Calculated properties

Compound  Space group  Functional  Result  experiment
MoP$_2$O$_7$  P$\bar{1}$  r2SCAN+U  crystallographic density D$_x$ 3.27 g/cm³; signed distance to the hull of all other phases (positive above) 16 meV atom⁻¹  -
cobaltous hydroxide (Co(OH)$_2$)  P2$_1$2$_1$2$_1$  r2SCAN+rVV10  crystallographic density D$_x$ 3.08 g/cm³; atomization energy per atom 4.12 eV per atom  Co(OH)2 (β, C6 type, P-3m1): density 3.81 g/cm³